DFT results

Formula & Symmetry & System & Method & Remark & Result \\
\hline
PtHg$_4$Cu$_3$ & Pmmm & - & vdW-DF-cx & - & density of states within about 0.2 eV of the Fermi level 0.285 states/eV per atom \\
Rh$_3$ReAs$_4$ & Pm & - & AM05 & - & density of states within about 0.2 eV of the Fermi level 0.537 states/eV per atom \\
MnFe$_2$Cd & P4/mmm & - & HSE06 & - & density of states within about 0.2 eV of the Fermi level 0.452 states/eV per atom; spin polarisation near the Fermi level -47.99 %; largest spin moment on one atom 4.140 μB \\
MoIr$_3$Co$_2$ & C2/m & - & LDA & - & density of states within about 0.2 eV of the Fermi level 1.173 states/eV per atom; spin polarisation near the Fermi level -12.66 %; largest spin moment on one atom 0.697 μB \\
FeCo$_3$Ge & Cmcm & pressure: 6 GPa & r2SCAN & - & density of states within about 0.2 eV of the Fermi level 0.526 states/eV per atom; spin polarisation near the Fermi level -37.15 %; largest spin moment on one atom 3.014 μB \\
L12 VCo$_3$ & - & (111) biaxial strain, ε = +2% & r2SCAN & - & density of states within about 0.2 eV of the Fermi level 0.699 states/eV per atom; mean Fermi velocity 2.955 10⁵ m/s; energy relative to the unstrained cell 15.49 meV/atom; mean in-plane stress, positive in tension 11.29 GPa \\
Zr$_4$Mo$_2$C$_3$ & P3m1 & using the Ta$_4$Mo$_2$C$_3$ cell parameters & r2SCAN & - & density of states within about 0.2 eV of the Fermi level 0.910 states/eV per atom \\
La$_4$RuAg$_3$ & Pmm2 & - & HSE06 & - & density of states within about 0.2 eV of the Fermi level 0.622 states/eV per atom \\
FeRh$_3$Al$_2$ & P4/mmm & - & rSCAN & - & density of states within about 0.2 eV of the Fermi level 0.351 states/eV per atom; spin polarisation near the Fermi level -41.44 %; largest spin moment on one atom 3.516 μB \\
HfFe$_4$Pt & F$\bar{4}$3m & ++−− spin pattern & WC & - & density of states within about 0.2 eV of the Fermi level 1.577 states/eV per atom; largest spin moment on one atom 1.642 μB; energy relative to the parallel start 215.8 meV per Fe atom \\
CoCu & P$\bar{3}$m1 & pressure: 15 GPa & MVS & - & density of states within about 0.2 eV of the Fermi level 0.602 states/eV per atom; spin polarisation near the Fermi level -58.16 %; largest spin moment on one atom 1.779 μB \\
Hf$_2$RhCu$_3$Al$_2$ & P3m1 & - & optB88-vdW & - & density of states within about 0.2 eV of the Fermi level 0.516 states/eV per atom \\
CrRh3 & Pm-3m & +3.6% uniaxial strain along [111] & WC & - & density of states within about 0.2 eV of the Fermi level 1.044 states/eV per atom; mean Fermi velocity 4.499 10⁵ m/s; spin polarisation near the Fermi level 34.84 %; largest spin moment on one atom 1.867 μB \\
Fe7Pt & P4/mmm & - & r2SCAN & - & density of states within about 0.2 eV of the Fermi level 0.382 states/eV per atom; spin polarisation near the Fermi level -34.85 %; largest spin moment on one atom 2.896 μB \\
ScTe3 & Cmcm & - & rev-vdW-DF2 & - & density of states within about 0.2 eV of the Fermi level 0.298 states/eV per atom \\
Ba$_2$Li$_6$In & P$\bar{3}$m1 & under uniaxial strain of -1.5% in the [0001] direction & r2SCAN+D3(BJ)-ATM & doubtful: the k-mesh, or the interpolation on it, may be too coarse & density of states within about 0.2 eV of the Fermi level 0.588 states/eV per atom \\